Simulation summary

Within DFT-PBEsol, the (001) surface of CaLaAgTe3 [P21/m] (9.5 Å film) is found to have a conduction band minimum below the vacuum level of 4.0 eV. The point defect Zr_Ti in Ti2ZnSn [I4/mmm] (on 1 of 18 sublattice sites) was studied in TM (remark: doubtful: it includes the strain energy of another functional's geometry), where its substitution energy E_sub equals 0.0 eV. The (010) face of BeZnS2 [Cm] (t_film = 5.4 Å) was studied in DFT-PBEsol, where its conduction band minimum below the vacuum level equals 4.0 eV. The point defect Cd_Zn (next to 6 Cu and 6 Zn) in Cu4Zn5 [I4/mmm] (on 1 of 15 sublattice sites) was studied in SOGGA, where its N(E) within ~0.4 eV of EF equals 0.241 states/eV per atom. Within DFT-r2SCAN, Cu2Ag3 [C2/m] (remark: doubtful: the k-mesh, or the interpolation on it, may be too coarse) is found to have a N(E) within ~0.4 eV of EF of 0.271 states/eV per atom. Within DFT-r2SCAN, Y4SiSeS2 [P2/m] is found to have a formation energy from the elements of -1.9 eV per atom. FeRu4CoAl6 [Amm2] was studied in DFT-r2SCAN (remark: not the ground state), where its volumetric mass density equals 7.307 g cm⁻³, its mean nearest-neighbour distance equals 2.514 Å, its lattice parameter a equals 5.958 Å, its b-axis length equals 4.140 Å, its length of lattice vector c equals 12.55 Å and its mean separation ⟨d⟩ between iron and its 8 closest neighbors equals 2.618 Å. Within MACE-MPA-0 (machine-learned potential), Zr6Ti12O [R-3m] is found to have an average volume per atom of 18 Å^3/atom. Within DFT-HSE06, the point defect Pt_Ru in Ba2LaRuO6 [R-3] (on 1 of 4 sublattice sites) (remark: not the ground state; doubtful: it includes the strain energy of another functional's geometry) is found to have a substitution energy E_sub of 2.7 eV. Within DFT-r2SCAN, Pt2Ag [P3] is found to have a lattice parameter a of 5.600 Å and a length of lattice vector c of 6.973 Å. Within HSEsol, a thin film exposing the (100) face of LaPtAuAl2 (thickness t ≈ 9 Å (ordered-cell indices), Cd substitution at the outermost Al sites) is found to have a N(E) within ~0.2 eV of EF of 0.504 states/eV per atom. The (001) face of Pt8In [I4/mmm] (t_film = 5.9 Å) was studied in mBEEF, where its theoretical band gap equals 0.0 eV. The point defect Ge_P in AgCuPS4 [I-4] (on 1 of 5 sublattice sites) was studied in DFT-PBEsol, where its N(E) within ~0.4 eV of EF equals 0.601 states/eV per atom. Within r²SCAN+SOC, the neutral point defect C_i in LaRhAl4Si2 [P4/mmm] (32-atom simulation cell) is found to have a N(E) within ~0.4 eV of EF of 0.257 states/eV per atom. The (110) face of Hf2NbCN2 [I4mm] (t_film = 11.2 Å) was studied in DFT-PBEsol, where its N(E) within ~0.2 eV of EF equals 0.323 states/eV per atom. Fe2PtB2 [P4/mbm] was studied in DFT-r2SCAN, where its N(E) within ~0.4 eV of EF equals 0.578 states/eV per atom, its spin polarization around the Fermi energy equals -47.20 %, its Hill shear modulus equals 103.3 GPa, its E_Hill equals 268.0 GPa, its c11 equals 435.6 GPa and its c12 equals 166.9 GPa. The neutral point defect Va_Se (site 1 of 3) in Hf2Sn2S5Se3 [Pm] (24-atom simulation cell) was studied in HSE06+D3(BJ), where its theoretical largest energy gap near the Fermi level equals 1.142 eV and its theoretical occupied-unoccupied gap equals 1.142 eV. Within DFT-HSE06, PbFe2HfO6 [Pmn21] (remark: not the ground state) is found to have a theoretical band gap of 1.9 eV. The (100) surface of Ag3In [I4/mmm] (4.2 Å film) was studied in optB88-vdW, where its electron work function equals 4.3 eV. The (100) face of AgIn2AsSe2 [I-4m2] (t_film = 10.7 Å) was studied in HISS+SOC, where its theoretical band gap equals 0.4 eV. Ba3In2O5Te [P4/mmm] was studied in DFT-HSE06, where its average volume per atom equals 20 Å^3/atom. The (001) face of terbium dodecaboride (TbB12) [Fm-3m] (t_film = 7.4 Å) was studied in PBEsol+SOC, where its electron work function equals 5.2 eV. Measurements on TbB12 (phase not stated) find a work function of 4.5 eV (compact sample, effective value at 1900 K, thermionic emission). The neutral point defect Va_S (site 1 of 8) in Hf2ZrTiS8 [P3m1] (36-atom simulation cell) was studied in r²SCAN+D3(BJ), where its mean outward relaxation of the nearest neighbours around the defect equals 0.309 Å and its largest displacement of a host atom equals 0.323 Å. Within DFT-PBEsol, the (11-20) face of LiCaSn [P-6m2] (t_film = 7.3 Å) is found to have an electron work function of 3.6 eV.